At the optB88-vdW//rev-vdW-DF2 level, SiH4* dissociation into SiH3* and H* on Si-terminated NiSi2(111) with 9.5 preadsorbed Cl atoms per nm² (A = 1.15 nm²) (remark: the same calculation in rev-vdW-DF2 missed its lab check on clean surfaces' barriers; the surface itself rearranges; the layer rearranges into a higher form than its reference, and a lower one may exist) shows an activation barrier from the adsorbed reactant of 1.62 eV, a reverse activation barrier from the separately adsorbed products of 1.09 eV, an energy of the transition state relative to the gas-phase reactant of 1.37 eV and an energy of the transition state less that on the clean surface, both relative to the gas of 0.74 eV. According to RPBE//rev-vdW-DF2, the elementary step Al(hfac)* → Al* + hfac* on the Rh(100) surface (hfac: hexafluoroacetylacetonate) (remark: a lower path, on which other bonds change too, may exist) has an activation barrier from the adsorbed reactant of 1.27 eV.